Simulation summary

crystal	symmetry	method	result
KTlCo2Cl6	C2/c	r2SCAN+U+rVV10	mean Bader atomic volume of potassium 20.0 Å³; mean Bader atomic volume of thallium 32.3 Å³; mean Bader atomic volume of cobalt 13.1 Å³; mean Bader atomic volume of chlorine 33.7 Å³
CaPdGeO5	C2/c	r²SCAN	mean Bader atomic volume of calcium 11.8 Å³; mean Bader atomic volume of palladium 10.9 Å³; mean Bader atomic volume of germanium 7.9 Å³; mean Bader atomic volume of oxygen 13.1 Å³
ZnTe	R-3m	r2SCAN+rVV10	mean Bader atomic volume of zinc 16.0 Å³; mean Bader atomic volume of tellurium 39.9 Å³
TiPd2Au	Pmmn	r²SCAN	mean Bader atomic volume of titanium 9.7 Å³; mean Bader atomic volume of palladium 16.6 Å³; mean Bader atomic volume of gold 18.8 Å³
Pb2ScUS6	P21/c	r²SCAN	mean Bader atomic volume of lead 24.0 Å³; mean Bader atomic volume of scandium 10.2 Å³; mean Bader atomic volume of uranium 18.2 Å³; mean Bader atomic volume of sulfur 27.8 Å³
HfTi2Ni2Pd2As4	Pm	r²SCAN	mean Bader atomic volume of hafnium 13.4 Å³; mean Bader atomic volume of titanium 10.3 Å³; mean Bader atomic volume of nickel 12.9 Å³; mean Bader atomic volume of palladium 17.5 Å³; mean Bader atomic volume of arsenic 20.0 Å³
Sr8As2P3	Cmmm	r2SCAN+rVV10	mean Bader atomic volume of strontium 22.1 Å³; mean Bader atomic volume of arsenic 54.2 Å³; mean Bader atomic volume of phosphorus 41.6 Å³
Fe2As3S	Pm	r²SCAN	mean Bader atomic volume of iron 10.3 Å³; mean Bader atomic volume of arsenic 17.4 Å³; mean Bader atomic volume of sulfur 17.0 Å³